First-principles data

Task: estimate the r2SCAN result for Fe2AgAl3 [P4/mmm].
Answer: bulk modulus K 117 GPa

Q: What does r2SCAN+rVV10 give for buckhornite (Pb2BiAuTe2S3)?
A: The bulk modulus K is 48 GPa.